Computed values

Task: estimate the PBEsol result for CdBi2 (I4122).
Answer: volume 33.1 Å³/atom

Task: estimate the r2SCAN result for tetragonal CaPd2As2 (I4/mmm, No. 139) (-3% biaxial strain in the (001) plane).
Answer: volume 18.4 Å³/atom

Q: What does PET-OMat-S (machine-learned potential) give for orthorhombic SnGePb (Imm2, No. 44)?
A: The volume is 34.5 Å³/atom.

Task: estimate the PBEsol result for tetragonal Pb3Zr2O7 (I4/mmm, No. 139).
Answer: volume 14.9 Å³/atom